Q: What does r²SCAN+rVV10 on rescaled rev-vdW-DF2 geometries give for a layer of atomic N on the Rh(100) surface (5.2 N atoms per nm²) (remark: the same calculation in rev-vdW-DF2 missed its lab check on pure metals)?
A: The mean adsorption energy per N atom, N taken from gaseous NH3 minus 3/2 H2, negative if exothermic is 0.38 eV.